First-principles data

crystal	case	method	remark	quadrupole coupling C_Q of ²H [MHz]	field-gradient asymmetry η
InGaZnO4 quenched into the amorphous state at 3 K ps⁻¹	H atom (neighbours Ga at 1.65 Å (which has 3 O), Zn at 1.71 Å (3 O); nearest O at 2.62 and 2.77 Å) at an O vacancy holding one H (charge +1; as H on metal; the missing O was bonded to 1 In, 1 Ga and 2 Zn; nearest metals Ga at 1.9 Å, Zn at 2.1 Å, Zn at 2.5 Å, In at 2.6 Å and Ga at 3.5 Å)	DFT (r2SCAN)	such values missed their lab check, which had only other elements; a learned potential made the glass	0.075	0.30